HSE06 gives the (1 1 0) facet of Y2NiIn (P4/mmm) (4.8 Å slab) (remark: doubtful: it includes the strain energy of another functional's geometry) a surface energy σ of 0.91 J m⁻².

r2SCAN predicts that the (010) surface of BaAuSbTe3 (P21/m) (11.1 Å film) has a surface energy σ of 0.33 J m⁻².